First-principles data

r2SCAN ΔSCF run on ordered Hf0.5Zr0.5O2 in Pc, monoclinic, yttrium–scandium defect pair (Y_Zr–Sc_Hf), polar orthorhombic phase, Hf and Zr in alternate (001) planes, charge 0, atom: Sc with 7 O at 2.08 to 2.26 Å, part of the defect (remark: such values missed their lab check, which had only other elements) finished: Sc 2p core-level shift with respect to Sc_Hf in the -1 charge state = 0.05 eV, Sc 2p BE shift due to initial-state effects, relative to the Sc-on-Hf defect at q = -1 = 0.02 eV, final-state relaxation contribution to the Sc 2p BE shift (reference: Sc on the Hf sublattice at charge -1) = 0.03 eV
PBEsol on HSE06 geometries run on MgO (magnesia), scandium substitutional on magnesium, charge 0, spin 1/2, about D4h symmetry (remark: not a gapped ground state in this method) finished: net unpaired spin on all magnesium atoms combined = 0.30 electrons, net unpaired spin on all oxygen atoms combined = 0.30 electrons, net unpaired spin on all scandium atoms combined = 0.40 electrons
r2SCAN on r2SCAN+rVV10 geometries run on amorphous Y2Si2O7, one He atom, at one cell's bottleneck, in a ring of 2 Y, 2 Si and 4 O atoms, centred 1.42 Å from the nearest atom of the undisturbed glass, closest contact He to O 2.04 Å (remark: not checked against measurements; a learned potential made the glass; bonds of the glass change) finished: activation energy of permeability (peak of the lowest-barrier path across the glass, gas-phase reference) = 1.44 eV, diffusion barrier (highest point on the lowest-barrier path through the glass, relative to the lowest-energy site) = 1.35 eV
LAK on r2SCAN geometries run on amorphous In-Ga oxide (In:Ga = 1:5), In atom (bonded to 5 O; 2.65 Å from the defect) at an O vacancy (charge 0; the missing O was bonded to 1 In and 2 Ga; nearest metals Ga at 1.3 Å, Ga at 1.4 Å, In at 2.6 Å, Ga at 3.3 Å and In at 3.7 Å) (remark: such values missed their lab check, which had only other elements; a learned potential made the glass) finished: ¹¹⁵In NMR quadrupolar coupling parameter C_Q = 226 MHz